Calculated properties

S3 Se4 Sn7 in R3m by optPBE-vdW → calculated bandgap energy 0.00 eV
Bi2 Se6 Sn3 in P-31m by DFT-HSE06 → calculated bandgap energy 0.00 eV
Bi2 O7 Sr2 in Imma by optB88-vdW (remark: doubtful: the gap is so narrow that the bands may be crossed or inverted) → calculated bandgap energy 0.11 eV
Mo1 Si2 Zr1 in Pmc2<sub>1</sub> by r2SCAN+rVV10 → calculated bandgap energy 0.00 eV
M'-LuTaO4 in P2/c by RS-DDH → calculated bandgap energy 6.27 eV
Ca1 O8 P2 Zr1 in P-3m1 by DFT-r2SCAN → calculated bandgap energy 4.12 eV
Au2 Cu1 In2 Sn1 in P-4m2 by DFT-r2SCAN → calculated bandgap energy 0.00 eV
gamma-triphosphorus pentanitride in Imm2, at p = 4 GPa by DFT (LDA) → calculated bandgap energy 2.64 eV [experimental value: P3N5 (amorphous): optical gap = 5.1 eV (film, approximate value)]
C4 Ta1 Ti4 in I4/m by DFT-HSE06 → calculated bandgap energy 0.00 eV
In1 P1 Y2 in C2/m by DFT-HSE06 → calculated bandgap energy 0.00 eV
Ag1 Li1 Te2 Zn1 in P3m1, lattice fixed to that of NaLiZnTe<sub>2</sub> by CAM-B3LYP → calculated bandgap energy 3.76 eV
Al1 As2 B2 P1 in Imm2, uniaxial strain ε = +2% along [010] by DFT-HSE06 → calculated bandgap energy 1.42 eV
Mo4 Nb5 Ta3 in I4/mmm by HSE03 → calculated bandgap energy 0.00 eV
titanium dioxide (TiO<sub>2</sub>) in I4/m, lattice fixed to that of GeO<sub>2</sub> by DFT-HSE06 → calculated bandgap energy 4.29 eV [experimental value: unstrained TiO2 (phase not stated): band gap = 2.9 eV]
Ba1 Nb1 O3 in Cmmm, lattice fixed to that of SrNbO<sub>3</sub> by rSCAN → calculated bandgap energy 0.00 eV
Ag2 Cs1 K1 O4 in C2, (001) biaxial strain, ε<sub>∥</sub> = -3%, ε<sub>⊥</sub> = 0 by DFT-HSE06 → calculated bandgap energy 2.84 eV
Cd1 P1 Rb1 in P4/nmm, lattice fixed to that of KCdP by mBJ → calculated bandgap energy 1.52 eV
Mg1 Se2 Sn1 in R-3m by r2SCAN0 → calculated bandgap energy 1.44 eV
Al4 C1 N2 O1 in I-42m by sX-LDA → calculated bandgap energy 2.70 eV
Nb3 Ni2 in I4/mmm by DFT-r2SCAN → calculated bandgap energy 0.00 eV
Ge1 Ti1 in Cmcm by HSEsol → calculated bandgap energy 0.00 eV
Ge3 Ti2 Zn1 in Amm2, (100) in-plane biaxial strain of +2% by r2SCAN+SOC → calculated bandgap energy 0.00 eV
Al1 As4 Ga2 In1 in Pmm2, (100) in-plane biaxial strain of +2.4% by M08-HX → calculated bandgap energy 3.31 eV
Cs1 F6 Ge1 Li1 in P312, (0001) biaxial strain, ε<sub>∥</sub> = +3%, ε<sub>⊥</sub> = 0 by HISS → calculated bandgap energy 9.56 eV
cobalt sulfarsenide (CoAsS) in Pmn2<sub>1</sub>, +2.4% shear, axes [010] and [001] by DFT-HSE06 → calculated bandgap energy 0.80 eV [experimental value: unstrained CoAsS (cobaltite, Pca21): band gap = 0.75 eV (298 K)]
Ag6 Ga1 in C2/m by DFT-HSE06 → calculated bandgap energy 0.00 eV
Se2 Tl1 Y1 in P6<sub>3</sub>/mmc, (0001) biaxial strain, ε<sub>∥</sub> = +2%, ε<sub>⊥</sub> = 0 by DFT-r2SCAN → calculated bandgap energy 1.56 eV
Cd1 Te4 Zn3 in Amm2 by HISS+SOC → calculated bandgap energy 2.10 eV
SnGeO4 in P2/c by DD-PBE0 → calculated bandgap energy 4.15 eV
Al1 B1 Sb2 in P-4m2 by DFT-HSE06 → calculated bandgap energy 0.72 eV
ZnSc2O4 in Fd-3m by DFT-HSE06 → calculated bandgap energy 4.86 eV
SrMg2H6 in P-31m, -1.5% biaxial strain in the (11-20) plane by DFT-r2SCAN → calculated bandgap energy 3.40 eV